Computed values

rutile TiO$_2$, Ag atom occupying a Ti lattice site, charge -2, spin 1/2, about C2h symmetry, nucleus: Ti with 6 O at 1.85 to 2.00 Å, 3.58 Å from the atom with the most spin, mean of 4 alike by DD-PBE0 on HSE06 geometries (remark: hardly checked against measurements for such a metal) -> A$_{iso}$(⁴⁷Ti) 0.34 MHz, A$_{dip}$(⁴⁷Ti) (A∥ = A$_{iso}$ + 2A_dip) -0.23 MHz